Calculated properties

Li2Ga2TiGeO8 [P2221] by r2SCAN -> net spin moment 0.0 Bohr magnetons per atom
UGeTe4 [Cmc21] by HSE06+D3 -> net spin moment 0.0 Bohr magnetons per atom
NiIrSi (nickel iridium silicide) [F-43m] by r2SCAN -> net spin moment 0.0 Bohr magnetons per atom
Lu2O2(CN2) [P-3m1] by r2SCAN -> net spin moment 0.0 Bohr magnetons per atom
ytterbium(II) chloride (YbCl2) [P42/mnm] by HSE06 -> net spin moment 0.0 Bohr magnetons per atom
Mg2Co3Ni9P7 (magnesium cobalt nickel phosphide) [P-6] by r2SCAN -> net spin moment 0.0 Bohr magnetons per atom
RbVF6 (rubidium vanadium fluoride) [R-3] by r2SCAN -> net spin moment 0.0 Bohr magnetons per atom
CaAl2Si2-type BaMg2As2 [P-3m1] by r2SCAN -> net spin moment 0.0 Bohr magnetons per atom
Cu2ZnSiTe4 [Pc] by r2SCAN -> net spin moment 0.0 Bohr magnetons per atom
Hf2CAs2 [P-3m1] by r2SCAN -> net spin moment 0.0 Bohr magnetons per atom
Y3CuSiSe7 [P63] by r2SCAN -> net spin moment 0.0 Bohr magnetons per atom
NaIr4Si4 (sodium iridium silicide) [P4/mmm] by r2SCAN -> net spin moment 0.0 Bohr magnetons per atom